{"formula": "Ti2Mn2Ir2GeSi", "sg": "P-4m2", "xc": "r2SCAN", "closest Ir–Si contact distance [Å]": 2.55, "closest Ti–Ir contact distance [Å]": 2.55, "closest Ti–Mn contact distance [Å]": 2.56, "closest Mn–Ge contact distance [Å]": 2.57}
{"formula": "Y6IrI10", "sg": "P-1", "xc": "r²SCAN+rVV10", "elastic constant C45 [GPa]": 1.4, "elastic constant C46 [GPa]": -1.2, "elastic constant C56 [GPa]": -0.3}
{"formula": "ordered Cd0.5Zn0.5O", "sg": "P3m1", "xc": "r2SCAN", "K/μ": 4.79, "longitudinal sound velocity v_L [km/s]": 4.95, "shear-wave speed c_s [km/s]": 2.00, "Debye velocity [km/s]": 2.27, "Debye temp. [K]": 281, "glass limit of κ_lat [W/m·K]": 0.86}
{"formula": "AuIn2S (gold indium sulfide)", "sg": "R-3m", "xc": "r2SCAN", "Au 5d projected DOS at the Fermi level (states/eV per Au atom)": 0.060, "In 5s projected DOS at the Fermi level (states/eV per In atom)": 0.15, "In 5p projected DOS at the Fermi level (states/eV per In atom)": 0.20, "S 3p projected DOS at the Fermi level (states/eV per S atom)": 0.17}